The (001) surface of TmCo2B2C [I4/mmm] (B-terminated, with 2 Co beneath and, on the other side, TmC-terminated, with B beneath) was studied in r2SCAN, where its mean surface energy equals 2.17 J/m² and its mean tensile surface stress averaged over directions equals -0.4 N/m. The (111) surface of TaRuRhZn [F-43m] (ending in Ru over Ta and, on the other side, ending in Zn over Rh) was studied in r2SCAN, where its mean surface energy equals 2.98 J/m² and its mean tensile surface stress averaged over directions equals 2.4 N/m. The (10-17) surface of MgCdO2 [R-3m] (ending in half a plane of O over Mg and, on the other side, ending in half a plane of O over Cd) was studied in r2SCAN, where its mean surface energy equals 1.24 J/m², its filled surface states above valence top equals 0.54 eV, its empty surface states below conduction bottom equals 0.31 eV and its mean tensile surface stress averaged over directions equals 1.6 N/m. The (001) surface of Zr2TiZn3 [P4/mmm] (ending in Zr over Zn and, on the other side, ending in Zn over Ti) was studied in r2SCAN, where its mean surface energy equals 2.08 J/m² and its mean tensile surface stress averaged over directions equals 3.2 N/m. The (11-20) surface of ScNiSn intermetallic [P-62m] (terminated by 2 Sc, with Sn beneath and, on the other side, Sc-terminated, with 3 Ni beneath) was studied in r2SCAN, where its mean surface energy equals 1.55 J/m² and its mean tensile surface stress averaged over directions equals 0.3 N/m. Within r²SCAN+rVV10, the (110) surface of La4SiAs2 [I-42d] (Si-terminated, with LaAs beneath and, on the other side, LaAs-terminated, with 2 La beneath) is found to have a mean surface energy of 1.17 J/m² and a mean tensile surface stress averaged over directions of 0.1 N/m. Within r2SCAN, the (110) surface of Cu3AsSeS3 [Cm] (ending in half a plane of Cu over Se and, on the other side, ending in half a plane of Cu over S and Cu) is found to have a mean surface energy of 0.40 J/m² and a mean tensile surface stress averaged over directions of -0.2 N/m. The (100) surface of La2MgGa7 intermetallic [P-4m2] (LaGa4-terminated, with LaMgGa3 beneath and, on the other side, LaMgGa3-terminated, with LaGa4 beneath) was studied in r2SCAN, where its mean surface energy equals 0.81 J/m² and its mean tensile surface stress averaged over directions equals 1.7 N/m. The (0001) surface of CdIn4Sb4S [R3m] (Cd-terminated, with S beneath and, on the other side, Sb-terminated, with In, Sb, In, Sb, In and Sb beneath) was studied in r²SCAN+rVV10, where its mean surface energy equals 0.86 J/m² and its mean tensile surface stress averaged over directions equals -0.1 N/m. Within r2SCAN, the (001) surface of CaNiGa6 intermetallic [P4/mmm] (Ca-terminated, with Ga beneath and, on the other side, Ga-terminated, with 2 Ga beneath) is found to have a mean surface energy of 1.08 J/m² and a mean tensile surface stress averaged over directions of 1.7 N/m. The (101) surface of UPtGe [Imm2] (ending in half a plane of Pt over U and, on the other side, ending in half a plane of Pt over 2 Ge) was studied in r2SCAN, where its mean surface energy equals 1.62 J/m² and its mean tensile surface stress averaged over directions equals 0.8 N/m. The (10-11) surface of Ba2CoRhGa6 intermetallic [R-3m] (Rh-terminated, with Ga beneath and, on the other side, Ga-terminated, with 2 Ga beneath) was studied in r2SCAN, where its mean surface energy equals 1.00 J/m² and its mean tensile surface stress averaged over directions equals 0.4 N/m. The (100) surface of TiFeRhGa intermetallic [F-43m] (TiGa-terminated, with FeRh beneath and, on the other side, FeRh-terminated, with TiGa beneath) was studied in r2SCAN, where its mean surface energy equals 2.38 J/m² and its mean tensile surface stress averaged over directions equals 3.3 N/m. The (110) surface of Ba8AgBi5 intermetallic [I-4] (terminated by half a plane of Ag, with Ba beneath) was studied in r²SCAN+rVV10, where its mean surface energy equals 0.58 J/m² and its mean tensile surface stress averaged over directions equals -0.2 N/m. Within r2SCAN, the (010) surface of Ba2YCu2CoO7 [Pmmm] (Cu2CoO4-terminated, with Ba2YO3 beneath and, on the other side, Ba2YO3-terminated, with Cu2CoO4 beneath) is found to have a mean surface energy of 1.05 J/m² and a mean tensile surface stress averaged over directions of 2.3 N/m. Within r²SCAN+rVV10, the (01-12) surface of AgBi2SbS6 [R3] (S-terminated, with S and Bi beneath and, on the other side, Ag-terminated, with 2 S beneath) is found to have a mean surface energy of 0.48 J/m² and a mean tensile surface stress averaged over directions of 0.0 N/m. Within r2SCAN, the (001) surface of palladium indium arsenide (Pd5InAs) [P4/mmm] (As-terminated, with 2 Pd beneath and, on the other side, terminated by 2 Pd, with PdIn beneath) is found to have a mean surface energy of 1.48 J/m² and a mean tensile surface stress averaged over directions of 1.2 N/m. The (101) surface of LaPtGa2Ge [I4mm] (ending in La over Ga and, on the other side, ending in Ga over Ge) was studied in r2SCAN, where its mean surface energy equals 1.25 J/m² and its mean tensile surface stress averaged over directions equals 1.8 N/m. The (310) surface of Tl4SrMn3F12 [Im-3m] (ending in F (out of 3 F) over F and, on the other side, ending in 2 F (out of 3 F) over Tl2Mn2F2) was studied in r²SCAN+U, where its mean surface energy equals 0.41 J/m² and its mean tensile surface stress averaged over directions equals 0.2 N/m. The (01-120) surface of CdAl4P4Se [R3m] (ending in CdAl4P4Se over CdAl4P4Se) was studied in r2SCAN, where its mean surface energy equals 0.86 J/m² and its mean tensile surface stress averaged over directions equals 0.4 N/m. Within r2SCAN, the (001) surface of lanthanum iron oxide (La3Fe2O10) [C2/m] (terminated by 2 O, with Fe beneath and, on the other side, O-terminated, with O and 2 La beneath) is found to have a mean surface energy of 0.83 J/m² and a mean tensile surface stress averaged over directions of 1.1 N/m. The (101) surface of zirconium nickel silicide (ZrNi2Si2) [I4/mmm] (Zr-terminated, with Ni beneath and, on the other side, Ni-terminated, with Si beneath) was studied in r2SCAN, where its mean surface energy equals 2.37 J/m² and its mean tensile surface stress averaged over directions equals 0.7 N/m. The (0001) surface of TiCrAs [P-62m] (ending in Cr3As2 over Ti3As and, on the other side, ending in Ti3As over Cr3As2) was studied in r2SCAN, where its mean surface energy equals 1.60 J/m² and its mean tensile surface stress averaged over directions equals 0.6 N/m. The (001) surface of Ca3Zn8 intermetallic [Immm] (Zn-terminated, with Zn and Ca beneath and, on the other side, Ca-terminated, with Zn beneath) was studied in r2SCAN, where its mean surface energy equals 1.06 J/m² and its mean tensile surface stress averaged over directions equals -0.1 N/m.